Formula  Space group  System  Theory  Remark  Result
Mn on an Al site at the Σ7 (321)[-111] symmetric tilt grain boundary of CsCl-structured NiAl  -  solute swapped for an Al atom 2.1 Å from the plane of the boundary, one per 0.92 nm² of boundary area  r2SCAN  not checked against measurements  E_seg relative to a substitutional site in bulk NiAl (negative if bound) -0.12 eV
amorphous In-Ga-Zn oxide (In:Ga:Zn = 2:1:2)  -  O atom (neighbours Ga at 1.84 Å (which has 4 O), Zn at 2.01 Å (4 O), Zn at 2.07 Å (4 O), In at 2.21 Å (6 O)), defect-free, quenched sample 6  r²SCAN ΔSCF  not checked against measurements; a learned potential made the glass  O 1s core-level binding energy shift relative to the O average in the defect-free film 0.54 eV
single Si adatom on Si(100)-(2×1), with one Cl on each dimer atom  -  -  HSE06//r²SCAN+rVV10  the same calculation in r2SCAN+rVV10 missed its lab check on barriers; the adatom is metastable, as it's lower once it enters or rearranges the surface; it may sink or react before it hops; may depend on the cell and k-mesh  surface migration energy by the hopping mechanism, second easiest direction 1.356 eV
gaseous Nb(tBu)Cl4  -  name: (tert-butyl)tetrachloroniobium  ωB97M-V//ωB97X-D3(BJ)  -  energy of the optimised cation (weakly bound fragments) relative to the cation at the neutral geometry -2.30 eV; negative-ion energy change on relaxing from the neutral's geometry -0.35 eV
bilayer of GaSe-type GaInS2 (S-Ga-In-S from the bottom) on PtSe2 in AbC AbbA stacking  -  atomic planes listed from the bottom, A/B/C for anions, layers strained to share one in-plane unit cell  LDA  not checked against measurements  d_int (distance between the layers' facing atomic planes) 2.685 Å; Δφ (electrostatic potential in vacuum, above minus below) -211.6 mV; frequency of the shearing vibration between rigid layers 23.2 cm^-1; layer-breathing phonon frequency with the layers treated as rigid 25.0 cm^-1
short-circuited Rh(111)/wurtzite Zn0.67Mg0.33O(0001)/Rh(111) capacitor  -  film: 8 cation layers, single domain, alloy ordering: zigzag minority-cation chains, electrodes: FCC Rh strained to film, interfaces: abrupt  LDA on r²SCAN+rVV10 geometries  not checked against measurements; a band edge is near the Fermi level in r2SCAN+rVV10, so carriers may spill into the film  out-of-plane electric field Ez inside the film (negative if antiparallel to P) 3.1 MV/cm
amorphous indium gallium zinc oxide with an atomic ratio of In:Ga:Zn = 1:1:2  -  O atom (neighbours Zn at 1.96 Å (which has 4 O), Zn at 1.98 Å (4 O), Zn at 2.01 Å (4 O), In at 2.20 Å (6 O); 2.57 Å from the defect) at an O vacancy (charge 0; the missing O was bonded to 1 Ga and 3 Zn; nearest metals Ga at 1.4 Å, Zn at 1.7 Å, Zn at 2.0 Å, Zn at 2.2 Å and In at 2.9 Å), broadened by 1 eV, energy scale aligned to the experimental peak of ZnO  LAK with a full core hole on r²SCAN geometries  such values missed their lab check; a learned potential made the glass  E_onset (O K-edge, σ = 0.25 Mb) 531.73 eV; intensity-weighted mean energy of the O K-edge absorption (528–548 eV) 538.89 eV; oxygen K-edge absorption peak energy (1st of 4 peaks) 533.6 eV; energy position of oxygen K-edge XANES peak 2 of 4 537.4 eV; energy of the 3rd of 4 peaks in the O K-edge XAS spectrum 541.7 eV; O K-edge XANES peak energy (peak 4 of 4) 543.5 eV
(100) germanium substrate, originally bare with buckled dimers in a p(2×2) pattern, that has taken up 6.3 × 10¹⁴ Cl atoms cm⁻²  -  recoil ejection of GeCl from the surface, center-of-mass impulse on GeCl along the outward normal, with its Ge atom 2.03 Å below the highest atom and 3 Ge-Ge bonds to the substrate, cell area 1.28 nm², T = 0 K  PBEsol on r²SCAN geometries  the same calculation in r2SCAN missed its lab check on differences between elements' cohesive energies  frozen-geometry removal energy E_rem of neutral GeCl 4.69 eV
the reaction SiHF3* → SiF3* + H* on Si-terminated ZrSi2(021) (axes c < a < b)  -  -  rev-vdW-DF2  this method missed its lab check  activation barrier relative to the adsorbed reactant 0.20 eV; saddle-point energy with respect to the gaseous reactant -0.01 eV
dried amorphous SiO2 substrate with exposed, strained silicon sites and 1.4 × 10¹⁴ free OH groups per cm²  -  surface Si atom (bonded to 4 O, and to C of the adsorbate; 1.4 Å below the adsorbate-free surface's top heavy atom) beside intact adsorbed MgCp2, 0.69 nm⁻² coverage  PBEsol ΔSCF on r²SCAN+rVV10 geometries  its lab check passed, but had no case like this; one small patch, and a learned potential made the glass; the surface is metastable, as it has a lower form; partly dissociated, with a bond stretched by over 18%; at best metastable, as a reacted form is lower  binding energy Eb of the silicon 2p3/2 level with respect to the vacuum level of the surface without adsorbates (calibrated to one measured line) 108.55 eV; silicon 2p3/2 core-electron binding energy shift (ΔCEBE) from the same level in the substrate -0.02 eV
surface step Ir(CH2CHCHCH2)* + O* → Ir* + CH2CHCH(CH2)O* on an Ir(100) surface  -  -  r²SCAN+rVV10//rev-vdW-DF2  this method puts whole depositions too far uphill  ΔE of reaction with adsorbates at infinite separation 0.57 eV
reactant complex of the gas-phase protolysis Ru(CH3)Cp(CO)2 + HCOOH → Ru(HCOO)(CH3)(CO)2 + CpH  -  2S+1 = 1  ωB97M-V//ωB97X-D3(BJ)  not checked against measurements  enthalpy relative to the separated reactants at 298 K -24.1 kJ/mol
near-interface Ge vacancy in SiO2/Si0.5Ge0.5(001) (Si0.5Ge0.5 pseudomorphic to Si)  -  6.4 Å into Si0.5Ge0.5 from interface 1, 2 Ge/2 Si-bonded site, EF at VBM(Si0.5Ge0.5), Ge reservoir  HISS  one site in one model; a nearby site is lower; a lower state of another sort isn't counted; not checked against measurements  formation energy of the defect with charge q = +1 4.25 eV; formation energy of the defect with charge q = 0 4.11 eV; formation energy of the defect with charge q = -1 4.51 eV; formation energy of the defect with charge q = -2 5.30 eV
TiSi2  No. 70  randomly distributed substitutional Cl on Si sites, c = 11.9/100 per lattice site, or 18% relative to Si sites only  PBEsol  -  g(EF), electronic density of states per atom at the Fermi level 0.44 states/(eV atom)
BAs  No. 216  brittle cleavage parallel to the (111) crystallographic plane, separation between atomic layers spaced 2.07 Å, B and As exposed on the two fracture faces respectively, in-plane cell 3.38 × 5.86 Å with reconstruction  PBEsol on rescaled r²SCAN geometries  not checked against measurements; may depend on the slab's thickness  relaxed W_sep (two-surface total, lowest-energy r2SCAN geometry found) 3.42 J/m²
Al2O3 on Si(001)  -  Al atom (bonded to 4 O at 1.75 to 1.79 Å; 3.2 Å from the defect's centre; 1.7 Å into the amorphous Al2O3 from the interface) at a Si dangling bond (backed by two Si and one O) with P in place of the Si (charge -1; spin moment 1 μB; 0.8 Å into the Si from the interface) in a stack  PBEsol ΔSCF on HSE06 geometries  atoms' shifts narrowly missed their lab check; one small model of the interface; includes a wider rearrangement of the stack; the frozen core made Al's shifts 12% off in test molecules  Al 2p binding-energy shift excluding final-state screening, vs. the same atom with no defect -0.25 eV; final-state contribution to the Al 2p core-level shift relative to the same atom without the defect -0.23 eV